Computed values

When the (100) surface plane of Cu2GaF6 [Pnnm] (outermost layer 2 F, subsurface F) is calculated with DFT (r2SCAN), the outer atoms move out from slab middle (F) is -0.37 Å.

We ran DFT (r2SCAN) on Zr5C3N2 [R-3m] and found that its volume is 13 Å³ per atom.

We ran DFT (r2SCAN) on the (201) surface of Ca3Bi2O7 [Cmc21] (ending in half a plane of Bi over Bi and 2 O) and found that its work function is 3.5 eV.

We ran hybrid DFT (HSE06) on interstitial Ru diffusion in zinc-blende boron arsenide (neutral, unpaired electrons: 2) (remark: this method missed its lab check) and found that its migration barrier (in all three dimensions) is 2.14 eV.

We ran hybrid DFT (HSE06) on Ag2PtF6 [R-3] and found that its calculated layer band gap is 4.32 eV.

We ran DFT (r2SCAN) on the (0001) surface plane of Sc4RuCu2Ga [R-3m] (outermost layer half a plane of Cu, subsurface Sc) and found that its work function is 3.1 eV.

We ran r2SCAN+rVV10 on the (010) surface plane of BaAu2GeTe4 [I222] (outermost layer 2 Te, subsurface BaAu2Ge) and found that its outer atoms move out from slab middle (Te) is 0.11 Å.

When a Mg interstitial defect (Mg_i) in ZrO2 (zirconium oxide) [P4_2/nmc] is calculated with r2SCAN with HSE06 band edges (remark: further charges may be stable), the zero phonon line (hole capture at charge +1) is 5.02 eV, the relaxation energy (hole capture at charge +1) is 0.91 eV, the mean phonon energy (hole capture at charge +1) is 68 meV, the lower bound on the Huang Rhys factor (hole capture at charge +1) is 13.4, the classical barrier to nonradiative capture (hole capture at charge +1) is 4.63 eV and the emission peak if radiative (hole capture at charge +1) is 4.11 eV.